First-principles data

AlCo$_2$Zr$_2$ in P4/mbm, (100) facet, slab thickness = 13.7 Å by SOGGA → work function φ 3.53 eV
Zr$_3$N$_2$ in R-3c, (0001) facet, slab thickness = 7.8 Å by DFT (r2SCAN) → work function φ 4.45 eV
Al$_4$Co$_2$Ru$_3$Ta in Amm2, (010) facet, slab thickness = 6.3 Å by hybrid DFT (HSE06) (remark: doubtful) → work function φ 4.61 eV
Zr$_5$ScN$_6$ in C2/m, (010) facet, slab thickness = 14.5 Å by HISS → work function φ 2.36 eV
Mn4AlC2As in P-6m2, (11-20) surface, 5.8 Å film by DFT (r2SCAN) (remark: doubtful) → work function φ 4.38 eV
NiNaO$_2$ in Pmmn, (100) facet, slab thickness = 7.0 Å by DFT (r2SCAN) → work function φ 4.13 eV
Mg2NbPd3 in P4/mmm, (101) surface, 14.1 Å film by hybrid DFT (HSE06) → work function φ 3.83 eV
Zn$_4$ScLa$_3$ in P4/mmm, (110) facet, slab thickness = 7.4 Å by DFT-PBEsol → work function φ 3.28 eV
SnAlS$_2$ in I4/mcm, (100) facet, slab thickness = 7.8 Å by hybrid DFT (HSE06) → work function φ 3.61 eV
AlB$_2$, slab model of the (10-11) surface, t ≈ 10 Å, outermost Al atoms replaced with In by DFT-PBEsol (remark: doubtful) → work function φ 3.44 eV
CrZn4, (110) film, about 13 Å thick ({210} on the underlying cubic axes), with Cu for the outermost Zn by DFT (r2SCAN) → work function φ 4.49 eV
AuCuIn4 in P4/mmm, (101) surface, 7.4 Å film by r2SCAN+D4 → work function φ 4.05 eV
TaTe$_2$Br$_2$ in C2/m, (110) facet, slab thickness = 11.1 Å by HISS → work function φ 5.52 eV
HfSTe, sheet by GAM → work function φ 4.76 eV
Fe$_4$Ge, slab model of the (110) surface, t ≈ 9 Å, outermost Fe atoms replaced with Co by HSEsol (remark: doubtful) → work function φ 4.11 eV
LaGe in Cmcm, (100) surface, 11.3 Å film by DFT-PBEsol → work function φ 3.46 eV
Mo$_2$V$_5$, slab model of the (100) surface, ≈9-Å-thick layer, film plane {332} in the underlying cubic frame, outermost V exchanged for Ta by DFT-PBEsol → work function φ 3.67 eV
Cu$_3$Pt in P6$_3$/mmc, (0001) facet, slab thickness = 8.4 Å by DFT (r2SCAN) → work function φ 5.05 eV
Sn$_4$Ir$_4$In$_2$Ba in I-42m, (100) facet, slab thickness = 10.6 Å by DFT (LDA) → work function φ 4.14 eV
GdB2, (11-20) film, about 8 Å thick by DFT (r2SCAN) → work function φ 2.91 eV
AuPt$_2$Te$_3$ in P-3m1, (0001) facet, slab thickness = 15.3 Å by DFT-PBEsol → work function φ 4.82 eV
ZrGa2Al in I-4m2, (100) surface, 7.7 Å film by MS-B86bl → work function φ 4.16 eV
ZnPtSr in P4/nmm, (100) facet, slab thickness = 4.3 Å by DFT (r2SCAN) → work function φ 2.61 eV
Rh$_3$W in P6$_3$/mmc, (10-10) facet, slab thickness = 14.1 Å by TM → work function φ 4.90 eV
AuTa$_3$ in P4/mmm, (110) facet, slab thickness = 7.1 Å by hybrid DFT (HSE06) → work function φ 4.60 eV
Sn$_2$In$_3$PtY$_3$ in P-62m, (10-10) facet, slab thickness = 6.5 Å by hybrid DFT (HSE06) (remark: doubtful) → work function φ 3.70 eV
YCu4 in I4/mmm, (001) surface, 6.7 Å film by DFT-PBEsol → work function φ 3.61 eV
MoW$_6$ in I4/mmm, (100) facet, slab thickness = 7.9 Å by TASK → work function φ 3.50 eV
HfZrTi2N4 in R-3m, (11-20) surface, 7.8 Å film by TM → work function φ 3.23 eV
ordered NiSe$_{0.5}$S$_{1.5}$, P$_\text{Se}$ in a sheet, 1 out of 6 by DFT (r2SCAN) (remark: doubtful) → work function φ 5.83 eV
MoNbN in P4/nmm, (100) facet, slab thickness = 10.8 Å by hybrid DFT (HSE06) → work function φ 3.73 eV
TiTaO4 in P2/c, (010) surface, 16.9 Å film by r2SCAN+D3(BJ)-ATM → work function φ 4.12 eV